Calculated properties

BaSrI₂Cl₂ (R3m)
functional: r²SCAN
me*: 0.81 m0

K₂InH₅ (P4/mmm)
functional: r2SCAN+D3(BJ)
me*: 0.41 m0

In2STeSe (Cc)
functional: r²SCAN
me*: 0.16 m0

Sc2Se2Te (Immm)
functional: GGA-PBEsol
me*: 0.41 m0

Li₃TaSe₄ (P4̄3m)
functional: HSE
remark: doubtful
me*: 1.55 m0

Fr₂Rb₄I₅Br (C2/m)
functional: r²SCAN
me*: 0.35 m0

InAl₄PAs₄ (R3m)
functional: mBEEF
me*: 0.36 m0

RbCsZn2P2 (P-3m1)
functional: optB86b-vdW
me*: 0.38 m0

Ra₂YAsO₆ (Fm3̄m)
functional: GGA-PBEsol
remark: doubtful
me*: 0.40 m0

MgMn₂O₈ (P3̄m1)
functional: rVV10
remark: doubtful
me*: 3.14 m0

Mg3ZnSe3Te (Cm)
functional: r²SCAN
me*: 0.21 m0

Mg₂Zn₄SeTe₅ (P3m1)
functional: PBEsol+D3(BJ)+U
me*: 0.15 m0